According to DFT-r2SCAN, I substituting for Br (2-fold site) in Rb2NaScBr6 (I4/m) (1 in 30) has a unit-cell parameter a of 7.643 Å, a lattice parameter c of 11.35 Å, an average distance from the dopant site to its 2 nearest neighbors of 2.959 Å and a per-atom volume change ΔV/V_0 of 0.842 %.

At the DFT-r2SCAN level, cobalt nickel silicide (CoNiSi2) (P21) shows a unit-cell parameter a of 4.410 Å, a lattice parameter b of 4.416 Å, a lattice parameter c of 4.419 Å, a crystallographic density D_x of 6.706 g/cm^3, a nearest-neighbor distance averaged over all atoms of 2.312 Å and an interaxial angle β in the conventional cell of 90.25 °.